Sr2NiIn2 [C2/m]; r²SCAN; volume 29 Å3/atom
RaC$_{2}$O$_{4}$·H$_{2}$O [#12]; r²SCAN; H–O nearest-neighbor distance 0.98 Å; C–O nearest-neighbor distance 1.25 Å; Ra–O nearest-neighbor distance 2.82 Å